Computed values

crystal & space group & system & method & remark & result & measured \\
\hline
Al5Co2Rh2Ru & #8 & (010)-oriented surface, 8.2 Å thick film & r2SCAN+rVV10 & - & work function 4.9 eV & - \\
AgPt2Sc & #139 & - & vdW-DF-C09 & - & density of states within about 0.4 eV of the Fermi level 0.359 states/eV per atom & - \\
ReMnCaO8 & #8 & - & GAM & doubtful: it includes the strain energy of another functional's geometry & energy of mixing from CaMn2O8 and CaRe2O8 in the P-3m1 structure -0.031 meV/atom & - \\
CuYF6 & #148 & - & LDA & - & largest spin moment on one atom 1.093 μB & - \\
TiNb2Ru3 & P-3m1 & (10-10) surface, 15.2 Å film & r2SCAN+SOC & doubtful: the cells may differ in a second way, such as a distortion that only some of them made, so their differences needn't come from the stated change & density of states within about 0.2 eV of the Fermi level 0.713 states/eV per atom & - \\
MnMgTeO6 & #149 & - & PBEsol & not the ground state & largest spin moment on one atom 2.464 μB & - \\
TiNbCN & P4mm & neutral Nb vacancy (next to 1 C and 5 N), 32-atom cell, from the pure elements & r2SCAN & - & defect formation energy 2.4 eV & - \\
Zn2CdMg2Se5 & #119 & (100)-oriented surface, 8.2 Å thick film & r2SCAN & - & surface energy 0.4 J/m² & - \\
Au3AgY6La2 & #107 & - & PBEsol & - & density of states within about 0.4 eV of the Fermi level 1.040 states/eV per atom; shear modulus (Hill average) 27.65 GPa; Young's modulus (Hill average) 70.78 GPa; energy of mixing from LaY3Ag2 and LaY3Au2 in the P4/mmm structure -1.862 meV/atom; Poisson's ratio (Hill average) 0.280; longitudinal speed of sound in a polycrystal 3.354 km/s & - \\
MoNbGe4 & #12 & - & HSE06 & - & density of states within about 0.4 eV of the Fermi level 0.258 states/eV per atom & - \\
B2 TlLi & - & (110)-oriented surface, 7.2 Å thick film & HSE06 & doubtful: it includes the strain energy of another functional's geometry & surface energy 0.5 J/m² & - \\
MnB & Cmcm & Re substituting for Mn, 1 in 12 & r2SCAN & - & lattice constant a 3.001 Å; lattice constant b 7.742 Å; lattice constant c 2.957 Å; mean distance from the doped site to its 7 nearest neighbours 2.230 Å; change in volume per atom 2.962 % & - \\
Ga4InAsSb4 & #44 & (100)-oriented surface, 8.7 Å thick film & BEEF-vdW & - & calculated band gap 0.7 eV & - \\
RuCo5Al6 & C2/m & Ir substituting for Co (site 1 of 3), 1 in 15 & r2SCAN & - & density of states within about 0.4 eV of the Fermi level 0.261 states/eV per atom & - \\
Cu3NiCo & #160 & (11-20)-oriented surface, 3.7 Å thick film & SOGGA & - & net moment 0.5 μB per atom & - \\
perovskite NiGdO3 & #62 & (100)-oriented surface, 5.5 Å thick film & MACE-MPA-0 (machine-learned potential) & - & surface energy 1.4 J/m² & - \\
MgHf2C & R3m & Si substituting for C, 1 in 7 & PBEsol & - & density of states within about 0.4 eV of the Fermi level 0.624 states/eV per atom & - \\
Li16AuCu3 & #87 & - & r2SCAN+SOC & - & volume 16 Å³ per atom & - \\
Ru6TaHf5 & #71 & - & r2SCAN & - & energy of formation -0.8 eV per atom & - \\
MnZrGe & #62 & (010)-oriented surface, 3.7 Å thick film & PBEsol+SOC & - & density of states within about 0.2 eV of the Fermi level 0.984 states/eV per atom; largest spin moment on one atom 3.169 μB; largest orbital moment on one atom, in size 0.016 μB & - \\
AlB2P3 & P3m1 & Se substituting for P (site 4 of 6), 1 in 18 & TM & doubtful: it includes the strain energy of another functional's geometry & substitution energy 0.6 eV & - \\
ScCoGa3 & Pm-3m & - & r2SCAN-L & - & density of states within about 0.4 eV of the Fermi level 0.476 states/eV per atom & - \\
Al4In2AsSb5 & #1 & Sn_In defect (next to 1 As and 3 Sb), 1 of 4 replaced & r2SCAN & - & substitution energy 1.1 eV & - \\
NiAs-type PtSn & P63/mmc & W substituting for Pt, 1 in 16 & LDA & doubtful: it includes the strain energy of another functional's geometry & substitution energy 3.3 eV & - \\
GaCu2RuSc4 & #166 & Si_Ga defect, 1 of 4 replaced & optB88-vdW & doubtful: it includes the strain energy of another functional's geometry & substitution energy -0.2 eV & - \\
Sn4CdSe5 & #87 & (100)-oriented surface, 18.6 Å thick film & r2SCAN & - & surface energy 0.2 J/m² & - \\
PtLiNa3O4 & #8 & - & PBEsol & doubtful: a missing or small moment may come from starting with too little spin, or none & calculated band gap 0.0 eV & - \\
Pd & - & - & r2SCAN & - & calculated band gap 0.0 eV & band gap = 0 eV (a metal, no gap) \\
Zr3Hf2N4 & #164 & (10-10)-oriented surface, 11.1 Å thick film & PBEsol & - & surface energy 2.7 J/m² & - \\
Mn6CN2 & P-31m & neutral N interstitial, 27-atom cell & HSE06 & - & density of states within about 0.4 eV of the Fermi level 0.341 states/eV per atom; spin polarisation near the Fermi level -14.55 %; net spin moment of the cell 52.05 μB; largest spin moment on one atom 2.974 μB & - \\
Mg2NiPdO6 & R3 & - & r2SCAN & - & shear modulus (Hill average) 90.21 GPa; Young's modulus (Hill average) 232.0 GPa; energy of mixing from MgNiO3 and MgPdO3 in the R-3 structure 7.613 meV/atom; Poisson's ratio (Hill average) 0.286; longitudinal speed of sound in a polycrystal 7.606 km/s; transverse speed of sound in a polycrystal 4.163 km/s & - \\
Rh2NbCa & - & (110)-oriented slab, thickness t ≈ 9 Å (ordered-cell indices), Li substitution at the outermost Ca sites & HISS & - & calculated band gap 0.0 eV & - \\